Relaxed structures from a DFT study of CHCCHCC adsorbed on Ir(100)

They can include metastable forms and reference structures, such as a clean host or a free molecule. Learned potentials proposed many of the starting structures, and made any amorphous part.

A slab (C5H2Ir80), relaxed in rev-vdW-DF2 with the first 48 atoms held:
87
Lattice="10.9144 0 0 0 10.9144 0 0 0 25" pbc="T T F"
Ir 0 0 6
Ir 2.729 0 6
Ir 5.457 0 6
Ir 8.186 0 6
Ir 0 2.729 6
Ir 2.729 2.729 6
Ir 5.457 2.729 6
Ir 8.186 2.729 6
Ir 0 5.457 6
Ir 2.729 5.457 6
Ir 5.457 5.457 6
Ir 8.186 5.457 6
Ir 0 8.186 6
Ir 2.729 8.186 6
Ir 5.457 8.186 6
Ir 8.186 8.186 6
Ir 1.364 1.364 7.929
Ir 4.093 1.364 7.929
Ir 6.822 1.364 7.929
Ir 9.55 1.364 7.929
Ir 1.364 4.093 7.929
Ir 4.093 4.093 7.929
Ir 6.822 4.093 7.929
Ir 9.55 4.093 7.929
Ir 1.364 6.822 7.929
Ir 4.093 6.822 7.929
Ir 6.822 6.822 7.929
Ir 9.55 6.822 7.929
Ir 1.364 9.55 7.929
Ir 4.093 9.55 7.929
Ir 6.822 9.55 7.929
Ir 9.55 9.55 7.929
Ir 0 0 9.859
Ir 2.729 0 9.859
Ir 5.457 0 9.859
Ir 8.186 0 9.859
Ir 0 2.729 9.859
Ir 2.729 2.729 9.859
Ir 5.457 2.729 9.859
Ir 8.186 2.729 9.859
Ir 0 5.457 9.859
Ir 2.729 5.457 9.859
Ir 5.457 5.457 9.859
Ir 8.186 5.457 9.859
Ir 0 8.186 9.859
Ir 2.729 8.186 9.859
Ir 5.457 8.186 9.859
Ir 8.186 8.186 9.859
Ir 1.366 1.362 11.819
Ir 4.098 1.369 11.821
Ir 6.812 1.371 11.821
Ir 9.544 1.365 11.81
Ir 1.357 4.078 11.815
Ir 4.1 4.096 11.818
Ir 6.824 4.084 11.818
Ir 9.551 4.089 11.816
Ir 1.367 6.81 11.801
Ir 4.099 6.836 11.806
Ir 6.835 6.829 11.806
Ir 9.563 6.829 11.817
Ir 1.363 9.552 11.813
Ir 4.097 9.554 11.804
Ir 6.826 9.552 11.809
Ir 9.55 9.553 11.805
Ir 8.179 0.001 13.634
Ir 8.168 2.72 13.642
Ir 10.886 2.713 13.631
Ir 5.534 5.495 13.613
Ir 8.208 5.459 13.628
Ir 5.462 8.204 13.637
Ir 8.186 8.196 13.636
Ir 2.733 10.892 13.63
Ir 5.461 10.904 13.636
Ir 10.899 10.912 13.637
Ir 10.873 5.402 13.741
Ir 2.913 5.521 13.733
Ir 2.71 8.185 13.745
Ir 2.634 2.616 13.768
Ir 5.442 2.755 13.754
Ir 10.885 8.2 13.752
C 1.286 7.243 14.857
C 3.046 4 15.223
C 1.351 5.84 15.176
C 4.109 3.066 15.304
C 2.466 5.16 15.827
H 4.246 2.466 16.213
H 3.029 5.694 16.6

A slab (C5H2Ir80), relaxed in rev-vdW-DF2 with the first 48 atoms held:
87
Lattice="10.9144 0 0 0 10.9144 0 0 0 25" pbc="T T F"
Ir 0 0 6
Ir 2.729 0 6
Ir 5.457 0 6
Ir 8.186 0 6
Ir 0 2.729 6
Ir 2.729 2.729 6
Ir 5.457 2.729 6
Ir 8.186 2.729 6
Ir 0 5.457 6
Ir 2.729 5.457 6
Ir 5.457 5.457 6
Ir 8.186 5.457 6
Ir 0 8.186 6
Ir 2.729 8.186 6
Ir 5.457 8.186 6
Ir 8.186 8.186 6
Ir 1.364 1.364 7.929
Ir 4.093 1.364 7.929
Ir 6.822 1.364 7.929
Ir 9.55 1.364 7.929
Ir 1.364 4.093 7.929
Ir 4.093 4.093 7.929
Ir 6.822 4.093 7.929
Ir 9.55 4.093 7.929
Ir 1.364 6.822 7.929
Ir 4.093 6.822 7.929
Ir 6.822 6.822 7.929
Ir 9.55 6.822 7.929
Ir 1.364 9.55 7.929
Ir 4.093 9.55 7.929
Ir 6.822 9.55 7.929
Ir 9.55 9.55 7.929
Ir 0 0 9.859
Ir 2.729 0 9.859
Ir 5.457 0 9.859
Ir 8.186 0 9.859
Ir 0 2.729 9.859
Ir 2.729 2.729 9.859
Ir 5.457 2.729 9.859
Ir 8.186 2.729 9.859
Ir 0 5.457 9.859
Ir 2.729 5.457 9.859
Ir 5.457 5.457 9.859
Ir 8.186 5.457 9.859
Ir 0 8.186 9.859
Ir 2.729 8.186 9.859
Ir 5.457 8.186 9.859
Ir 8.186 8.186 9.859
Ir 1.367 1.356 11.83
Ir 4.086 1.369 11.824
Ir 6.815 1.359 11.806
Ir 9.544 1.364 11.829
Ir 1.389 4.071 11.801
Ir 4.102 4.088 11.818
Ir 6.825 4.092 11.817
Ir 9.547 4.091 11.802
Ir 1.365 6.825 11.79
Ir 4.102 6.821 11.818
Ir 6.818 6.822 11.816
Ir 9.531 6.833 11.814
Ir 1.368 9.543 11.822
Ir 9.547 9.55 11.815
Ir 4.092 9.553 11.807
Ir 6.815 9.551 11.805
Ir 5.457 0.002 13.635
Ir 5.466 2.724 13.637
Ir 5.475 5.456 13.639
Ir 5.458 8.199 13.636
Ir 8.165 8.202 13.634
Ir 2.732 10.912 13.642
Ir 8.168 10.908 13.637
Ir 10.907 10.896 13.638
Ir 2.731 2.729 13.652
Ir 8.184 2.736 13.717
Ir 10.868 2.702 13.711
Ir 0.096 5.336 13.653
Ir 2.754 5.48 13.743
Ir 8.155 5.482 13.725
Ir 2.733 8.214 13.756
Ir 10.848 8.238 13.754
C 1.767 6.895 14.852
C 9.529 4.929 15.145
C 9.458 3.451 15.192
C 0.358 6.827 15.176
C 10.662 5.625 15.747
H 9.471 2.931 16.162
H 0.374 5.049 16.44

A slab (C5H2Ir80), relaxed in rev-vdW-DF2 with the first 48 atoms held:
87
Lattice="10.9144 0 0 0 10.9144 0 0 0 25" pbc="T T F"
Ir 0 0 6
Ir 2.729 0 6
Ir 5.457 0 6
Ir 8.186 0 6
Ir 0 2.729 6
Ir 2.729 2.729 6
Ir 5.457 2.729 6
Ir 8.186 2.729 6
Ir 0 5.457 6
Ir 2.729 5.457 6
Ir 5.457 5.457 6
Ir 8.186 5.457 6
Ir 0 8.186 6
Ir 2.729 8.186 6
Ir 5.457 8.186 6
Ir 8.186 8.186 6
Ir 1.364 1.364 7.929
Ir 4.093 1.364 7.929
Ir 6.822 1.364 7.929
Ir 9.55 1.364 7.929
Ir 1.364 4.093 7.929
Ir 4.093 4.093 7.929
Ir 6.822 4.093 7.929
Ir 9.55 4.093 7.929
Ir 1.364 6.822 7.929
Ir 4.093 6.822 7.929
Ir 6.822 6.822 7.929
Ir 9.55 6.822 7.929
Ir 1.364 9.55 7.929
Ir 4.093 9.55 7.929
Ir 6.822 9.55 7.929
Ir 9.55 9.55 7.929
Ir 0 0 9.859
Ir 2.729 0 9.859
Ir 5.457 0 9.859
Ir 8.186 0 9.859
Ir 0 2.729 9.859
Ir 2.729 2.729 9.859
Ir 5.457 2.729 9.859
Ir 8.186 2.729 9.859
Ir 0 5.457 9.859
Ir 2.729 5.457 9.859
Ir 5.457 5.457 9.859
Ir 8.186 5.457 9.859
Ir 0 8.186 9.859
Ir 2.729 8.186 9.859
Ir 5.457 8.186 9.859
Ir 8.186 8.186 9.859
Ir 1.364 1.355 11.815
Ir 4.095 1.354 11.813
Ir 6.815 1.355 11.807
Ir 9.541 1.37 11.822
Ir 1.374 4.073 11.801
Ir 4.108 4.085 11.806
Ir 6.835 4.089 11.814
Ir 9.556 4.102 11.81
Ir 1.374 6.819 11.817
Ir 4.097 6.825 11.821
Ir 6.819 6.823 11.814
Ir 9.535 6.836 11.817
Ir 1.36 9.549 11.815
Ir 4.071 9.533 11.83
Ir 6.81 9.545 11.808
Ir 9.543 9.548 11.814
Ir 2.724 0.01 13.642
Ir 5.456 -0.001 13.635
Ir 10.905 0.003 13.631
Ir 2.732 2.71 13.635
Ir 5.468 2.718 13.633
Ir 2.799 5.399 13.622
Ir 5.484 5.448 13.63
Ir 5.449 8.187 13.64
Ir 8.146 8.197 13.634
Ir 8.166 10.912 13.637
Ir 8.191 2.735 13.714
Ir 10.877 2.714 13.713
Ir 0.15 5.358 13.711
Ir 8.161 5.481 13.724
Ir 2.765 8.181 13.805
Ir 10.792 8.282 13.783
C 1.426 7.524 14.993
C 9.536 4.924 15.146
C 9.468 3.45 15.188
C 0.215 6.887 15.247
C 10.609 5.661 15.802
H 9.482 2.927 16.157
H 0.306 5.144 16.553
